rhombohedral ordered Cd0.5Zn0.5S (space group R3m) / DFT (r2SCAN) / lattice constant a: 3.965 Å / lattice constant c: 39.43 Å
pyrochlore In2Ge2O7, magnesium substitutional on indium (Mg_In), substituted fraction x = 1/8 / DFT (PBEsol) / lattice constant a: 9.749 Å / mean distance from the doped site to its 2 nearest neighbours: 2.049 Å / change in volume per atom: -0.526 %
1T-SnSe2 (space group P-3m1), Hf substituting for Sn, under -1% of biaxial strain in the (0001) plane, 1 in 9 / rev-vdW-DF2 / lattice constant a: 3.803 Å / lattice constant c: 6.173 Å / mean distance from the doped site to its 6 nearest neighbours: 2.692 Å / change in volume per atom: 0.238 %
GaPd2Sb, (100)-oriented film, around 7 Å in thickness, indices relative to the ordered structure's axes / DFT (PBEsol) / lattice constant a: 5.926 Å / lattice constant b: 6.272 Å / mean distance to the nearest neighbour: 2.517 Å / height between the outermost atoms: 6.114 Å
monoclinic Nb2TaN3 (space group Cm) / DFT (PBE) / lattice constant a: 10.72 Å / lattice constant b: 2.914 Å / lattice constant c: 8.734 Å / β of the conventional cell: 105.8 °
tetragonal Ni3S4 (space group I41/amd) / DFT (r2SCAN) / lattice constant a: 6.641 Å / lattice constant c: 9.392 Å
monoclinic PtK2S2 (space group C2/m) / DFT (LDA) / lattice constant a: 7.742 Å / lattice constant b: 9.168 Å / lattice constant c: 3.583 Å
tetragonal ordered Mg0.5Zn0.5O (space group P-4m2), indium substitutional on magnesium (In_Mg), 25% In-doped, under +2% (001) epitaxial strain / DFT (PBE) / lattice constant a: 3.350 Å / lattice constant c: 4.628 Å / mean distance from the doped site to its 4 nearest neighbours: 2.130 Å / change in volume per atom: 5.027 %
TaS2, phosphorus substitutional on sulfur (P_S) in a sheet, substituted fraction x = 1/24 / DFT (r2SCAN) / lattice constant a: 3.390 Å / height between the outermost atoms: 3.119 Å / mean distance from the doped site to its 3 nearest neighbours: 2.451 Å / change in area per atom: 0.293 %
α-quartz SiO2 (space group P3121), boron substitutional on silicon (B_Si), 16.7% B-doped / DFT (PBE) / lattice constant a: 4.894 Å / lattice constant c: 5.456 Å / mean distance from the doped site to its 4 nearest neighbours: 1.464 Å / change in volume per atom: -5.056 %
Sc2AlN3 (space group I4/mmm) / DFT (PBEsol) / lattice constant a: 3.099 Å / lattice constant c: 12.97 Å / density: 4.237 g/cm³ / mean distance to the nearest neighbour: 2.092 Å / mean distance from Al to its 6 nearest neighbours: 2.151 Å
Bi2S3, antimony substitutional on sulfur (Sb_S) (3-fold site) in a sheet, substituted fraction x = 1/18 / DFT (r2SCAN) / lattice constant a: 4.025 Å / lattice constant b: 10.61 Å / height between the outermost atoms: 5.436 Å / mean distance from the doped site to its 3 nearest neighbours: 3.109 Å / change in area per atom: 13.89 %